Simulation summary

r2SCAN+rVV10 predicts that CH6N6O5 (space group P-1) has a zz component of the C electric-field-gradient tensor in its principal axis system of 2.52 ×10²¹ V/m² and a carbon electric field gradient (EFG) asymmetry parameter of 0.32.